Computed values

We ran rev-vdW-DF2 on antimony selenoiodide (P6<sub>3</sub>mc) and found that its elastic modulus C<sub>13</sub> is 11.18 GPa, its elastic modulus C<sub>33</sub> is 28.03 GPa, its elastic modulus C<sub>44</sub> is 9.12 GPa and its Voigt-Reuss-Hill Poisson ratio ν<sub>VRH</sub> is 0.274. We ran DFT-PBEsol on CdZn6Se7 (R3m) (+1.5% biaxial strain in the (0001) plane) and found that its m<sub>h</sub>* (harmonic average over directions) is 0.322 m_0, its strain energy per atom is 3.791 meV per atom and its mean in-plane stress (negative in compression) is 1.720 GPa. We ran evGW0@r²SCAN on 8H-silicon carbide (+1.8% shear, axes [11-20] and [1-100]) and found that its E<sub>onset</sub> (α = 10 μm⁻¹) is 5.621 eV, its R at 589 nm is 19.07 %, its refractive index at a wavelength of 589 nm is 2.550, its 589 nm extinction coefficient is 0.000, its refractive index at a wavelength of 193 nm is 3.724 and its 193 nm extinction coefficient is 0.579. Experimentally, unstrained SiC (wurtzite, P63mc) has a refractive index of 2.654. We ran DFT-HSE06 on Na<sub>2</sub>RbAsF<sub>6</sub> (Fm-3m) and found that its calculated band gap is 3.7 eV. When C<sub>2</sub>H<sub>9</sub>N<sub>5</sub>S<sub>7</sub> (P-1) is calculated with rev-vdW-DF2 (remark: doubtful: it includes the strain energy of another functional's geometry), the formation enthalpy is 0.1 eV/atom. We ran r²SCAN+D3(BJ) on Ti<sub>2</sub>HfS<sub>4</sub>Se<sub>2</sub> (Cm) and found that its cell volume per atom is 21 Å³/atom. We ran GFN1-xTB (tight binding) on GaAlPAs (Pmm2) and found that its cell volume per atom is 22 Å³/atom. When FeCo<sub>3</sub>Ni<sub>3</sub> (P6<sub>3</sub>/m) (-3.6% (0001) biaxial strain, out-of-plane dimension fixed) is calculated with rVV10, the magnetic moment is 1.3 μB per atom.